DFT results

Formula; Symmetry; System; Method; Average volume per atom [Å³ per atom]
ordered Si0.5Sn0.5; P-6m2; at 3 gigapascals; DFT-PBEsol; 25.7